Computed values

| crystal | system | theory | remark | infrared intensity (per cell, field normal to the surface) [km/mol] |
|---|---|---|---|---|
| low-cristobalite SiO2(101) (single-silanol coverage: 4.9 nm⁻²) | band of the C-C stretch of CH bonded to two C and Hf (mixed with the bend of CH bonded to two C and Hf; 2 modes per cell) at the reacting site after the step O-H* + HfCp(NMe2)3 → O-Hf(C5H5)(NMe2)2* + HNMe2, A_cell = 1.6 nm² | PBEsol | not checked against measurements; the product may have lower forms | 0.2 |